Calculations on a Si dangling bond (backed by two Si and one Ge, a centre of the Pb family) near the interface of SiO2/Si0.5Ge0.5(001) strained to Si (0.9 Å into the Si0.5Ge0.5 from interface 1, total charge 0, reaction: Si• + HCl → Si-Cl + H) with r2SCAN+rVV10 (remark: one path at one site in one model; a route with other bond changes is lower; the released atom ends up bonded, not free; not checked against measurements) yield a transition-state energy, E_TS, with the bare neutral dangling bond and HCl in the gas phase as the energy zero of 0.69 eV.
Calculations on three-coordinated Si defect (2 × Si, 1 × O neighbors) near the interface of Si(001) with HfSiO4 (0.7 Å into the Si from interface 1, the upper (001) face of Si against HfSiO4, total charge 0, reaction: among the atoms of Si• + HCl, a step that breaks O-Hf and O-H and forms Si-H and Si-Cl) with HISS (remark: one path at one site in one model; a more direct path may be much lower; not checked against measurements) yield a transition-state energy, E_TS, with the bare neutral dangling bond and HCl in the gas phase as the energy zero of 1.40 eV.
With RPBE, we obtain for three-coordinated Ge defect (2 × Ge, 1 × O neighbors) near the interface of Ge(001) with SiO2 (0.6 Å into the Ge from interface 1, total charge 0, reaction: Ge• + HCl → Ge-Cl + H) (remark: one path at one site in one model; a route with other bond changes is lower; the released atom ends up bonded, not free; an end point may not be fully relaxed; may include a change elsewhere in the stack; more than one step, with one saddle converged; not checked against measurements) a transition-state energy, E_TS, with the bare neutral dangling bond and HCl in the gas phase as the energy zero of 2.59 eV.